Simulation summary

We ran G0W0@r2SCAN + r2SCAN relaxation energies on a tungsten-on-silicon substitution in zircon-type ZrSiO$_4$ (remark: spin-orbit coupling matters here, and is left out; less sure for a partly filled d or f shell; an unsure finite-size correction; the carriers may be the host's own; a charge may not be stable; the host's gap may be too narrow; not converged with the cell's size; not checked against measurements) and found that its transition level above valence band (-3/-4) is 6.34 eV.
When an arsenic-on-aluminum substitution in GaAl$_3$P$_4$ [P$\bar{4}$3m, no. 215] (an ordered alloy) is calculated with HSE06 hybrid DFT, the transition level above valence band (+2/+1) is 0.99 eV, the transition level below conduction band (+2/+1) is 1.32 eV, the transition level above valence band (+1/0) is 1.44 eV and the transition level below conduction band (+1/0) is 0.87 eV.
We ran r2SCAN meta-GGA on a sulfur-on-carbon substitution neighboring a gallium-on-silicon substitution in 4H-SiC (in its lowest form at each charge) (remark: its two charges lie on unlike sites or axes; not checked against measurements) and found that its transition level above valence band (+1/0) is 2.39 eV, its pressure coefficient of the transition level's height above the valence band (+1/0) is 5 meV/GPa and its pressure coefficient of the transition level's depth below the conduction band (+1/0) is -3 meV/GPa.
We ran r2SCAN meta-GGA on a nitrogen-on-oxygen substitution neighboring a hafnium-on-indium substitution in bixbyite In$_2$O$_3$ (in its lowest form at each charge) (remark: the pair may not be bound; not checked against measurements) and found that its transition level above valence band (+1/0) is 0.82 eV, its pressure coefficient of the transition level's height above the valence band (+1/0) is -6 meV/GPa and its pressure coefficient of the transition level's depth below the conduction band (+1/0) is 40 meV/GPa.